Computed values

O3PbSn (C2/c), neutral V_Sn defect (site 1 of 2), supercell size: 40 atoms, reference: pure elements / r2SCAN / formation energy: 6.66 eV
CoMnNiPd (P42/mmc), neutral V_Mn defect, supercell size: 32 atoms, reference: pure elements / r2SCAN (remark: doubtful: it includes the strain energy of another functional's geometry) / formation energy: 1.99 eV
BiSb4Sc5 (Immm), neutral Sc_i defect, supercell size: 30 atoms, reference: pure elements / r2SCAN+SOC (remark: doubtful: it includes the strain energy of another functional's geometry) / formation energy: 2.74 eV
Al2BaS4 (P4/nbm), neutral Al_i defect, supercell size: 28 atoms, reference: pure elements / r2SCAN / formation energy: 2.97 eV
weberite CrF7Na2Ni, neutral V_F defect (next to 1 Cr), supercell size: 44 atoms, reference: pure elements / HSE06 (remark: not the ground state; doubtful: it includes the strain energy of another functional's geometry) / formation energy: 4.95 eV
Al4As7Ga3 (Cm), neutral V_Al defect (site 1 of 4), supercell size: 28 atoms, reference: pure elements / SevenNet-0 (machine-learned potential) / formation energy: 2.51 eV
LiO6ScTi2 (R3), neutral Li_Sc defect, supercell size: 40 atoms, reference: pure elements / HSE06 (remark: doubtful: it includes the strain energy of another functional's geometry) / formation energy: 9.22 eV
CaY3Ag4 (P4/mmm), neutral C interstitial, 32-atom cell, from the pure elements / r2SCAN+SOC (remark: doubtful: it includes the strain energy of another functional's geometry) / formation energy: 0.58 eV
Y6AsSb5 (C2/m), neutral Sb vacancy (site 1 of 3), 36-atom cell, from the pure elements / r2SCAN / formation energy: 3.41 eV
TaNbMoMn (F-43m), neutral Mn vacancy, 32-atom cell, from the pure elements / r2SCAN / formation energy: 2.71 eV
B2CPu (R-3m), neutral C_B defect, supercell size: 24 atoms, reference: pure elements / r2SCAN (remark: doubtful: it includes the strain energy of another functional's geometry) / formation energy: 0.69 eV
aluminate sodalite Al6Cd4O12S, neutral V_Al defect, supercell size: 46 atoms, reference: pure elements / AM05 (remark: doubtful: it includes the strain energy of another functional's geometry) / formation energy: 13.46 eV
Al3As5In3P (P1), neutral As_In defect (site 2 of 3), supercell size: 36 atoms, reference: pure elements / r2SCAN / formation energy: 2.14 eV
WRhPt14 (P4/mmm), neutral W-on-Pt antisite (site 4 of 5), 32-atom cell, from the pure elements / r2SCAN / formation energy: -1.30 eV
MgPdZr (P31m), neutral Pd_Mg defect, supercell size: 27 atoms, reference: pure elements / r2SCAN+SOC (remark: doubtful: it includes the strain energy of another functional's geometry) / formation energy: -0.79 eV
C2Ge2Nb3Ti (P3m1), neutral Ti_i defect, supercell size: 32 atoms, reference: pure elements / MACE-MPA-0 (machine-learned potential) / formation energy: 1.59 eV
Pd7Rh2 (P-31m), neutral Rh_Pd defect (next to 6 Pd and 6 Rh), Pd-rich limit, 27-atom supercell / rev-vdW-DF2 (remark: doubtful: it includes the strain energy of another functional's geometry) / formation energy: -0.14 eV
AgIMg2O6 (R3), neutral Mg_i defect, supercell size: 40 atoms, reference: pure elements / HSE06 (remark: doubtful: it includes the strain energy of another functional's geometry) / formation energy: -2.38 eV
AlCu3Ni4 (Pmm2), neutral Ni_Al defect, supercell size: 32 atoms, reference: pure elements / r2SCAN+rVV10 / formation energy: 0.85 eV
Ba2S4Si (P21/m), neutral V_Si defect, supercell size: 28 atoms, reference: pure elements / HSE06 (remark: doubtful: it includes the strain energy of another functional's geometry) / formation energy: 4.69 eV
ordered Sc0.5In0.25Ga0.25N (R3m), neutral V_Ga defect, supercell size: 32 atoms, reference: pure elements / r2SCAN+D3(BJ)-ATM / formation energy: 5.92 eV
CdO4Pd3 (Pm-3n), neutral V_Pd defect, supercell size: 32 atoms, reference: pure elements / r2SCAN+rVV10 / formation energy: 1.47 eV
Br5ClCs2Ir (I4mm), neutral Cl_Br defect (site 2 of 2), supercell size: 36 atoms, reference: pure elements / r2SCAN (remark: doubtful: the cells may be in different spin or electronic states, so their differences needn't come from the stated change) / formation energy: -0.35 eV
CuPd9Zr2 (P4/mmm), neutral V_Pd defect (site 4 of 4), supercell size: 24 atoms, reference: pure elements / r2SCAN / formation energy: 1.71 eV
LaO4Pd2 (I41/a), neutral V_Pd defect, supercell size: 28 atoms, reference: pure elements / PBEsol / formation energy: 3.45 eV
CoGa2Sc4Zn (R-3m), neutral Ga_Sc defect (14-fold site), supercell size: 32 atoms, reference: pure elements / r2SCAN+rVV10 / formation energy: 1.23 eV
O6PbSc2Zr (R3), neutral V_Zr defect, supercell size: 70 atoms, reference: pure elements / HSE06 / formation energy: 12.48 eV
SSeZr (P2/m), neutral V_S defect, supercell size: 24 atoms, reference: pure elements / MS-PBEl (remark: doubtful: it includes the strain energy of another functional's geometry) / formation energy: 2.88 eV
La2Ru5Si4 (Fmmm), neutral Si_i defect, supercell size: 33 atoms, reference: pure elements / PBEsol / formation energy: 1.30 eV
GaIr2NiZn2Zr3 (Cm), neutral Ga_Ir defect, supercell size: 27 atoms, reference: pure elements / MACE-MPA-0 (machine-learned potential) / formation energy: 0.87 eV
ZrO2 (C2/m), neutral Zr vacancy (site 1 of 2), 36-atom cell, O-rich / MACE-MPA-0 (machine-learned potential) / formation energy: 4.17 eV
Cu4CrSe4 (I-42m), neutral Cu-on-Se antisite, 36-atom cell, from the pure elements / r2SCAN / formation energy: 3.09 eV